Ca1 Nb2 Se6 [C2/m]
functional: SCAN
remark: doubtful: it includes the strain energy of another functional's geometry
formation energy from the elements: -0.95 eV atom⁻¹

Li2ZnGeSe4 [Pmn21]
functional: PBEsol
formation energy from the elements: -0.74 eV atom⁻¹

Ga1 In7 S4 Se4 [P3m1]
functional: rev-vdW-DF2
formation energy from the elements: -0.53 eV atom⁻¹

Au2 La1 Mg1 Zn2 [C2/m]
functional: LDA
formation energy from the elements: -0.57 eV atom⁻¹